Simulation summary

[r²SCAN] TaPtCuZn (space group F-43m): N(E) within ~0.2 eV of EF = 0.306 states/eV per atom, average Fermi velocity = 3.069 10⁵ m/s
[r²SCAN+SOC] La3Pd5Si (space group C2/m): N(E) within ~0.4 eV of EF = 0.487 states/eV per atom
[r²SCAN] tetragonal LiCa2NTe (space group P4/mmm), neutral Te-site vacancy (V_Te), 30-atom supercell, referenced to the pure elements: E_form = 4.37 eV
[MACE-MPA-0 (machine-learned potential)] Sr2ScZrO6 (space group P21/c): cell volume per atom = 14.2 Å³/atom
[r²SCAN+SOC] LuSn2, (001) film, about 8 Å thick: work function = 4.01 eV
[LDA] CaGaAl2, (001) film, ~11 Å thick, indexed on the ordered crystal's axes, outermost Al replaced by Sn (remark: doubtful): N(E) within ~0.2 eV of EF = 0.384 states/eV per atom
[B1WC] rhombohedral Na3LuCl6 (space group R3), neutral Cl-site vacancy (V_Cl) (site 1 of 2), calculated in a cell of 30 atoms: calculated width of the largest electronic gap close to EF = 4.168 eV, calculated energy gap between occupied and unoccupied states = 1.383 eV, net spin magnetic moment per cell = 1 μB, largest local spin magnetic moment μ_spin = 0.163 μB
[PBEsol+DMFT] Mg2CrAl3S8 (space group R-3m), neutral Mg-on-Al antisite, 28-atom cell: maximum long-time d-shell magnetic moment in the paramagnetic phase = 2.957 μB, largest instantaneous d-shell magnetic moment = 3.211 μB
[WC] tetragonal V2CoPd (space group P4/mmm), (1 1 0) surface plane, 5.5 Å thick film: work function = 4.22 eV
[HSEsol] Gd2O3, (0001) film, about 12 Å thick: E_vac − E_CBM = 1.91 eV
[BEEF-vdW] monoclinic LiAg3Ru2O6 (space group C2/m), (0 1 0) surface plane, 4.4 Å thick film: N(E) within ~0.2 eV of EF = 0.196 states/eV per atom, electron spin polarization in an energy window around EF = 63.83 %, largest local spin magnetic moment μ_spin = 0.536 μB
[HLE17] cubic NaRaIrH6 (space group F-43m), (1 1 0) surface plane, 11.2 Å thick film: calculated lowest direct band-gap energy E_dir = 3.899 eV
[HSE] hexagonal SrGaSi (space group P-6m2), Al substitutional on Ga (Al_Ga), substitution level 1/8: N(E) within ~0.4 eV of EF = 0.306 states/eV per atom
[GGA-PBEsol] rhombohedral LiLa2FeO6 (space group R-3), K substitutional on La (K_La), substitution level 1/8 (remark: not the ground state): calculated width of the largest electronic gap close to EF = 0.629 eV, calculated energy gap between occupied and unoccupied states = 0.000 eV
[r²SCAN] tetragonal PtAuAgZn (space group P4mm), (1 1 0) surface plane, 4.1 Å thick film: mean distance to the closest neighbouring atom = 2.651 Å, z_max − z_min of the slab's atomic positions = 2.529 Å, shortest nearest-neighbor distance = 2.553 Å
[HSE] In3Ga3As2Sb4 (space group Cm), neutral As vacancy (next to 3 Ga and 1 In), 36-atom cell, from the pure elements (remark: doubtful: it includes the strain energy of another functional's geometry): E_form = 3.04 eV